DFT results

Crystal	Space group	System	Theory	Remark	Result	observed
Mg₄IrPtSi₂	P6̄m2	neutral Si vacancy defect (next to 3 Pt), periodic cell with 32 atoms	vdW-DF2	-	density of states within about 0.4 eV of the Fermi energy 0.274 states/eV per atom	-
Ti (titanium)	R3̄m	(112̄0) surface plane, 5.8 Å thin film	DFT (PBEsol)	-	density of states within about 0.2 eV of the Fermi energy 1.315 states/eV per atom	-
BaIrPdO₆	P312	(112̄0) surface plane, 5.2 Å thin film	DFT (r2SCAN)	doubtful: it includes the strain energy of another functional's geometry	γ_surf 1.07 J m-2	-
Mg₂Al₄Si₅O₁₈	Cccm	neutral Al vacancy defect (site 2 of 2), periodic cell with 58 atoms	TASK	-	net spin magnetic moment per cell 3 μB; largest local spin magnetic moment μ_spin 0.756 μB	-
CsRb₂YI₆	R3	neutral Rb vacancy defect (site 1 of 2), 30-atom supercell, referenced to the pure elements	DFT (r2SCAN)	-	formation energy 4.31 eV	-
Y₃LaO₆	R3̄	-	DFT (r2SCAN)	-	electron band mass 0.49 m_0	-
FeNbGe₂	P4/nmm	(100) surface plane, 3.6 Å thin film	DFT (PBEsol)	-	γ_surf 1.70 J m-2	-
Ag₆InSn	P6̄m2	Sn-site Sb, site fraction 1/6	DFT (r2SCAN)	-	a 5.997 angstrom; c lattice constant 4.789 angstrom; average nearest-neighbor distance at the 12-coordinate dopant site 3.011 angstrom; relative change in volume per atom 0.293 %	-
RuNi₄Al₅	C2/m	(100) surface plane, 5.9 Å thin film	r2SCAN+rVV10	-	vacuum work function 4.41 eV	-
L12 AuCu₃	Pm3̄m	Au-site Be, site fraction 1/8	r2SCAN+SOC	doubtful	density of states within about 0.4 eV of the Fermi energy 0.296 states/eV per atom	-
Sn₂GeSe₆	C2/m	-	rev-vdW-DF2	-	cell volume per atom 25.2 Å³/atom	-
La₃Pd₆Zn₂Al	P3̄m1	(101̄0) surface plane, 9.8 Å thin film	hybrid DFT (HSE06)	-	theoretical band gap 0.00 eV	-
W₄Mo₃	R3m	(112̄0) surface plane, 11.1 Å thin film	DFT (r2SCAN)	-	theoretical band gap 0.00 eV	-
Mo2C	Pnnm	(010) surface, 10.4 Å film	PET-OMat-S (machine-learned potential)	-	γ_surf 2.79 J m-2	-
SrMgLaIn	P4mm	-	DFT (PBEsol)	-	elastic Debye temperature θD 196.7 K	-
IrPt₆Pd	P4/mmm	neutral Ir vacancy defect, periodic cell with 32 atoms	DFT (PBEsol)	-	density of states within about 0.4 eV of the Fermi energy 1.418 states/eV per atom	-
RuPt2Au	R-3m	-	PET-OMAD-S (machine-learned potential)	-	B0 243 GPa	-
TlSe-type InGaSe₂	I4/mcm	Ga-site Cd, site fraction 1/8	TASK	-	density of states within about 0.4 eV of the Fermi energy 0.203 states/eV per atom	-
Hf2Zr3S7Se3	Cm	-	rVV10	-	cell volume per atom 23.9 Å³/atom	-
Zn5SeTe4	Cm	(010) surface, 4.2 Å film	DFT (r2SCAN)	-	valence band maximum below the vacuum level 5.69 eV	-
wurtzite AlAs	P63mc	-	DFT (PBEsol)	-	electron band mass 0.30 m_0	AlAs (F-43m): electron mass 0.71 m_e (low temperature)
BaZn₂Al₅	Immm	-	hybrid DFT (HSE06)	-	theoretical band gap 0.00 eV	-
MgZnO2	P-4m2	(100) surface, 8.1 Å film	DFT (LDA)	doubtful: it includes the strain energy of another functional's geometry	γ_surf 1.41 J m-2	-
TiNb₂N₃	P6̄m2	(112̄0) surface plane, 8.7 Å thin film	rev-vdW-DF2	doubtful: it includes the strain energy of another functional's geometry	γ_surf 3.14 J m-2	-
SnGeSe₄	P4̄2c	(101) surface plane, 5.0 Å thin film	hybrid DFT (HSE06)	-	theoretical minimum vertical band gap 2.550 eV	-
WCr3	Fm-3m	-	PET-OMat-S (machine-learned potential)	-	cell volume per atom 12.8 Å³/atom	-
In₄Ga₂B₂As₇N	P1	close dopant pair	PET-MAD-S 1.6 (machine-learned potential)	-	pair interaction energy (negative = attractive) 0.038 eV	-
Sc₄IrPt₂Zn	R3̄m	-	optPBE-vdW	-	density of states within about 0.4 eV of the Fermi energy 0.638 states/eV per atom	-
Ca2Hf3O8	C2/m	(100) surface, 5.2 Å film	hybrid DFT (HSE06)	-	electron affinity 0.68 eV	-
Pt2CuAl2	P4/mbm	neutral Cu vacancy, 30-atom cell	OFR2	-	density of states within about 0.4 eV of the Fermi energy 0.245 states/eV per atom	-
Hf₂TiTe₆	P3̄m1	Te-site Se (site 1 of 3), site fraction 1/24	rVV10	-	density of states within about 0.4 eV of the Fermi energy 0.389 states/eV per atom	-
Eu₂O₂S	P3̄m1	(101̄1) surface plane, 8.9 Å thin film	SevenNet-0 (machine-learned potential)	-	γ_surf 0.95 J m-2	-